A loss peak (mostly the antisymmetric C-H stretch of CH3 bonded to Al) in the infrared difference spectrum (after less before, reacting groups only, field normal to the surface, 20 cm-1 line width) of the step O-H* + O-AlMe2* → (O)2AlMe* + CH4 (earlier: AlMe3 monomer binds at O-H and loses Me as CH4) on amorphous InGaZnO4 with 6.9 OH per nm² (1.2 nm² cell) was studied in r²SCAN+rVV10 (remark: such values missed their lab check in r2SCAN+rVV10; one small patch, and a learned potential made the glass; noisy force constants; the product may have lower forms), where its harmonic wavenumber equals 3060 cm^-1.
Si(CH3)3(OH)(a) → Si(CH3)3(a) + OH(a) on the tungsten (110) surface was studied in harmonic transition-state theory on rev-vdW-DF2 (remark: this method missed its lab check on barriers), where its 200 °C forward rate constant, log10(k/s⁻¹) equals 5.1, its 300 °C forward rate constant, log10(k/s⁻¹) equals 6.1, its 400 °C forward rate constant, log10(k/s⁻¹) equals 6.9, its log10 of the reverse reaction rate per site in s⁻¹ at unit coverages and 300 °C equals 1.9 and its log10 γ at 300 °C, γ = reaction probability per gas-surface collision equals -1.9.
W diffusion by exchange with a vacancy in HfC (hafnium carbide) [Fm-3m] (substituting for Hf, as a complex with a vacant Hf site) was studied in optB86b-vdW on r²SCAN geometries (remark: the same calculation in r2SCAN missed its lab check; a lower path may be missing), where its activation energy of diffusion at a fixed vacancy concentration equals 5.38 eV.
Within r²SCAN+rVV10, the etch step (*Ge)SiH2(OH) + H2O(g) → *GeH + SiH2(OH)2(g) (H2O breaking the last Si-Ge back bond) on hydrogen-terminated germanium (111) with one Ge-H bond per top-layer atom (lateral cell size: 1.25 nm²) (remark: so low a frequency is only rough) is found to have a lower limit of the transition-state imaginary vibrational frequency of 172 cm^-1.
NH3* dissociation to NH2* + H* on N(CH3)2/Mo(321) with 3.6 N(CH3)2 species/nm² (periodic surface cell of 1.11 square nanometres) was studied in harmonic transition-state theory on RPBE//rev-vdW-DF2, where its 200 °C forward rate constant, log10(k/s⁻¹) equals 6.6, its 300 °C forward rate constant, log10(k/s⁻¹) equals 7.6, its 400 °C forward rate constant, log10(k/s⁻¹) equals 8.3 and its log10 of the reverse reaction rate per site in s⁻¹ at unit coverages and 300 °C equals -2.8.
A C atom (in C2H5; bonded to 2 H and C, and to Ge of the surface) of reacted GaEt3 (split into C4H10ClGa (with Cl from the slab, on Cl) and C2H5 (on Ge)) on Si0.5Ge0.5(100)-(2×1) with the dangling bond of every dimer atom saturated by one Cl (adsorption density 0.82 nm⁻²) was studied in r²SCAN+rVV10 (remark: one random arrangement of the alloy; other products may be lower), where its d(C–H) equals 1.09 angstrom, its d(C–C) equals 1.52 angstrom, its length of the C-Ge bond to the substrate equals 1.98 angstrom and its vertical offset Δz from the highest non-H atom of the pre-adsorption surface equals 0.0 angstrom.
Within HSE06 on r²SCAN geometries, an O atom (bonded to 2 In and 2 Zn; 3.15 Å from the defect) at an O vacancy holding two H (charge +2; as one H on metal and a hydroxyl; the missing O was bonded to 4 In; nearest metals In at 2.1 Å, In at 2.3 Å, In at 2.3 Å, In at 2.7 Å and Zn at 3.7 Å) in amorphous indium zinc oxide with an atomic In:Zn ratio of 2:1 (remark: such values missed their lab check; a learned potential made the glass) is found to have a ¹⁷O quadrupole coupling constant (C_Q) of 1.77 MHz.
one H adatom on bare c-TaN(100) (distorted) was studied in rev-vdW-DF2 (remark: a soft, vacancy-free slab, unlike the real crystal), where its nearest-neighbor Ta distance at the saddle point of the minimum-barrier hop equals 2.08 angstrom, its adatom z coordinate at the saddle point of the easiest hop, with the clean surface's topmost atom at z = 0 equals 1.11 angstrom, its q_Bader at the saddle point of the easiest hop equals -0.46 e and its absolute value of the Hirshfeld-projected spin moment on the adatom, easiest-hop TS equals 0.00 Bohr magnetons.
Ir(Me-amd)(CO)2 adsorbed on Ir(111) precovered with 5.0 C2H5 per nm² (1.61 nm² cell, Me-amd: N,N'-dimethylacetamidinate) was studied in optB88-vdW//rev-vdW-DF2 (remark: the same calculation in rev-vdW-DF2 missed its lab check on clean surfaces), where its ΔE_ads (negative for stable adsorption) equals -1.30 eV and its adsorption energy relative to that on the clean surface (positive = destabilized) equals 2.06 eV.
the reaction Co(tmeda)Cl* + Al(C2H5)3Cl* → Co(tmeda)(C2H5)Cl* + Al(C2H5)2Cl* on Al/Co-terminated CoAl(110) (tmeda: tetramethylethylenediamine) was studied in r²SCAN+rVV10//rev-vdW-DF2 (remark: the same calculation in rev-vdW-DF2 missed its lab check; the energy of spin polarization is rev-vdW-DF2's; the program warned about an electronic state; may be too high, as its change with spin is borrowed; only an estimate, as no saddle converged; the slab's lower magnetic state isn't used), where its Ea relative to separately adsorbed reactants equals 2.39 eV.
Within r²SCAN+rVV10, a free-standing (-101) film of 8 cation layers cut from monoclinic (P21/c) ZrO2 (with 3 NH3 taken up on each face per 35 Å² cell) (remark: not checked against measurements; sensitive to the arrangement of H) is found to have an absolute vacuum-level difference between the two surfaces of 0.00 eV and an ionisation potential shift relative to the clean slab (measured from the bulk valence band maximum, averaged over the two faces) of -2.32 eV.
Cleavage through a sheet of Nb on Ti sites in the (100) plane of TiN [Fm-3m] (2.79 Nb per nm² or 1 per 4 primitive cells of the plane, neutral cell, cut between atomic planes 2.12 Å apart, with Ti and N outermost on both sides) was studied in r²SCAN+rVV10 on r²SCAN geometries (remark: not checked against measurements), where its E_seg per Nb atom (bulk → relaxed cleavage surface, negative values weaken cohesion) equals -0.20 eV, its change in relaxed work of separation ΔW_sep/W_sep,0 relative to the pure crystal equals -2.5 % and its ideal work of separation to form two relaxed surfaces equals 3.49 J/m².